- gamma TiAl: PBEsol+DMFT largest lasting moment of a d shell in the paramagnet 0.308 μB, largest instantaneous moment of a d shell 1.660 μB, mass enhancement of the quasiparticles 1.302
- orthorhombic LaCoSi₃ in Fmm2: PBEsol+DMFT largest lasting moment of a d shell in the paramagnet 0.065 μB, largest instantaneous moment of a d shell 1.340 μB, mass enhancement of the quasiparticles 1.099
- trigonal NbWSe₂Te₂ in P3m1: PBEsol+DMFT largest lasting moment of a d shell in the paramagnet 0.285 μB, largest instantaneous moment of a d shell 1.736 μB, mass enhancement of the quasiparticles 1.172
- Cr3Si-type Mo₃Sn, (110) in-plane biaxial strain of +1.6%, no out-of-plane cell relaxation: PBEsol+DMFT largest lasting moment of a d shell in the paramagnet 0.081 μB, largest instantaneous moment of a d shell 1.777 μB, mass enhancement of the quasiparticles 1.127
- tetragonal Mn₂GeSe₄ in I4̄2m: PBEsol+DMFT largest lasting moment of a d shell in the paramagnet 4.698 μB, largest instantaneous moment of a d shell 4.731 μB
- CaMg2VO4 in Cmmm: PBEsol+DMFT (remark: not the ground state) largest lasting moment of a d shell in the paramagnet 2.912 μB, largest instantaneous moment of a d shell 2.989 μB
- rhombohedral NiSiO₃ in R3̄: PBEsol+DMFT largest lasting moment of a d shell in the paramagnet 1.883 μB, largest instantaneous moment of a d shell 1.913 μB
- LaNiGe3 in I4mm: PBEsol+DMFT largest lasting moment of a d shell in the paramagnet 0.023 μB, largest instantaneous moment of a d shell 0.979 μB, mass enhancement of the quasiparticles 1.049